- amorphous multicomponent oxide with In, Ga and Zn cations in a mole ratio of 1:2:1, In atom (bonded to 5 O at 2.05 to 2.15 Å), undefected host, quenched structure no. 1: HSE06 on r2SCAN geometries (remark: such values missed their lab check, which had only other elements; a learned potential made the glass) ¹¹⁵In nuclear quadrupole coupling constant (C_Q) 78 MHz
- hydrogen impurity at the CSL Σ3 (112)[1-10] symmetric tilt boundary in face-centred cubic aluminum, one segregated atom for every 0.78 nm² of boundary: RPBE (remark: only its sign in r2SCAN was checked against measurements) Rice-Wang strengthening energy per solute atom (positive = strengthening, negative = embrittling), solute left at its as-cleaved site -0.42 eV
- surface step AlH2(N(CH3)3)* → AlH(N(CH3)3)* + H* on the Al/Co-terminated CoAl(110) surface: RPBE//rev-vdW-DF2 (remark: this method puts whole depositions too far uphill) energy change of the surface reaction, each species adsorbed on its own -0.40 eV
- Au adatom on free-standing graphene with a hexavacancy (one six-membered ring missing) whose 6 rim atoms are replaced by O: r2SCAN+rVV10 (remark: this method missed its lab check) E_ads at the most favorable site, referenced to the isolated atom, positive for binding 0.66 eV, energy at the most stable site relative to bulk Au 3.15 eV, energy at the global minimum site vs. adatom on the pristine sheet -0.16 eV